Simulation summary

At the RPA@r2SCAN level, VMnAl [I4mm] shows an energy of formation of -0.29 eV/atom.
At the PBEsol level, Ag2ZnGeTe4 [I-4] shows a calculated band gap of 0.00 eV.
According to DSH, InAlPAs [R3m] has a calculated smallest direct gap of 2.122 eV.
At the LDA level, CsSnF2Br [Cm] shows a volume of 26.5 Å³/atom.
According to GAM, In5AlP4Sb2 [P3m1] ([1-100] axis strained uniaxially by +1.5%) (remark: without LO-TO splitting) has a top optical phonon of 412 cm-1.
At the SevenNet-0 (machine-learned potential) level, Sr2AuCoSi2 [P-4m2] (remark: not the ground state; doubtful: it relaxed to a cell whose proportions differ from the given one's by over 8%) shows a volume of 23.0 Å³/atom.
When unstrained BaO (NaCl type, Fm-3m) is measured, the smallest direct gap is 3.98 eV (single crystal, 2 K, direct gap at X point). According to HSE06, B8 baria ([1-100] axis strained uniaxially by +1.2%) has a calculated smallest direct gap of 3.825 eV, an energy relative to the unstrained cell of 0.704 meV/atom and a uniaxial stress, positive in tension of 0.926 GPa.
According to r2SCAN, Cs2RbTlPd2S4 [Cm] has a mean electron mass of 1.29 m_e.
According to LDA+SOC, NiAu [P4/nmm] (under an applied pressure of 2 GPa) has a density of states within about 0.2 eV of the Fermi level of 1.173 states/eV per atom, a largest spin moment on one atom of 0.433 μB and a largest orbital moment on one atom, in size of 0.049 μB.
According to WC, TaWMo2N4 [Amm2] (remark: doubtful: it includes the strain energy of another functional's geometry) has an energy of formation of -0.89 eV/atom.
At the r2SCAN+D3(BJ) level, CsRb2MgBr5 [Immm] ((100) biaxial strain, ε = +0.75%) shows a volume of 36.8 Å³/atom.
At the PBEsol level, Pt5Ag3 [R-3m] (remark: without LO-TO splitting) shows a top optical phonon of 220 cm-1.
At the SevenNet-l3i5 (machine-learned potential) level, barium indium oxide (Ba2In2O5) [I-42m] shows a bulk modulus of 86 GPa.
At the MACE-MPA-0 (machine-learned potential) level, Mg2Cd3S4Se [R3m] shows a shear modulus (Hill average) of 15.09 GPa, a Young's modulus (Hill average) of 41.12 GPa, an elastic constant C11 of 76.68 GPa, an elastic constant C12 of 39.70 GPa, an elastic constant C13 of 33.56 GPa and an elastic constant C33 of 83.09 GPa.
According to SevenNet-l3i5 (machine-learned potential), CsKPbF6 [P312] has a volume of 24.9 Å³/atom.
At the LDA level, RbKCaO2 [I4mm] (remark: without LO-TO splitting) shows a top optical phonon of 519 cm-1.